Calculated properties

* Zr$_{3}$S$_{2}$Se$_{2}$Te$_{2}$ in P3m1: r²SCAN+rVV10 density of states N(E) averaged over approximately E$_{F}$ ± 0.2 eV 0.416 states/eV per atom
* CoTi$_{2}$S$_{4}$ in C2/m, at p = 6 GPa: hybrid DFT (HSE06) density of states N(E) averaged over approximately E$_{F}$ ± 0.2 eV 0.322 states/eV per atom
* NbRu$_{2}$Al$_{3}$ in P4/mmm: PET-OMat-S (machine-learned potential) average volume per atom 15 A^3/atom
* La$_{3}$ZrIr$_{2}$Rh$_{2}$ in P4mm: DFT-PBEsol density of states N(E) averaged over approximately E$_{F}$ ± 0.2 eV 0.604 states/eV per atom
* Ca$_{3}$In$_{2}$O$_{6}$ in I4/mmm, at p = 3 GPa: r²SCAN-L threshold energy for strong absorption (10 per micrometer) 4.139 eV, reflectance at 589 nm 13.71 %, real part of the complex refractive index at 589 nm 2.176, Im(ñ) at 589 nm 0.004, real part of the complex refractive index at 193 nm 2.351, Im(ñ) at 193 nm 1.171
* YTiZr$_{6}$ in P$\bar{6}$m2: DFT-PBEsol average volume per atom 23 A^3/atom
* Cd2Pb3S3Se2 in Imm2: GW (G0W0 from r²SCAN) computed min. direct gap 1.493 eV
* Ni$_{3}$Ga in I4/mmm: MS1 (remark: doubtful: the average over energy may be far from the value at the Fermi level itself, and can even change the other way) density of states N(E) averaged over approximately E$_{F}$ ± 0.2 eV 1.442 states/eV per atom
* Ni$_{3}$AuIn$_{5}$Sn$_{3}$ in Cm: hybrid DFT (HSE06) computed band gap 0.0 eV
* Au$_{2}$Ag$_{2}$Sn in C2/c: PET-OMat-S (machine-learned potential) G$_{H}$ 11.60 GPa, Young's modulus (Voigt–Reuss–Hill average) 33.28 GPa, Poisson's ratio (Hill) 0.434, longitudinal wave speed c$_{L}$ in a polycrystal 2.812 km s⁻¹, aggregate shear-wave velocity V$_{S}$ 0.959 km s⁻¹, θ$_{D}$^el 121.3 K
* ZnInPTe in R3m: MACE-MPA-0+D3(BJ) (machine-learned potential) G$_{H}$ 21.73 GPa, Young's modulus (Voigt–Reuss–Hill average) 58.40 GPa, elastic stiffness c11 101.0 GPa, elastic stiffness c12 48.65 GPa, elastic stiffness c13 36.99 GPa, elastic stiffness c33 113.9 GPa
* PbAu$_{2}$SiSe$_{4}$ in I222: MACE-MPA-0 (machine-learned potential) average volume per atom 29 A^3/atom